First-principles data

- orthorhombic Cu5NiSn2 (Pmm2), +1.6% uniaxial strain along [010], other dimensions held: SevenNet-0 (machine-learned potential) energy relative to the unstrained cell 1.694 meV/atom, uniaxial stress, positive in tension 2.317 GPa
- Ni2In-type Cu2In, on the lattice of Ni2In: r2SCAN density of states within about 0.2 eV of the Fermi level 0.165 states/eV per atom
- tetragonal Li4SrSe2I2 (P4/mmm), +4.5% shear strain between [001] and [100]: GW (G0W0@PBE) calculated smallest direct gap 3.839 eV
- tetragonal CdZnSe2 (P-4m2), +3% biaxial strain in the (001) plane, other dimensions held: LDA hole mass (harmonic mean over directions) 0.109 m_e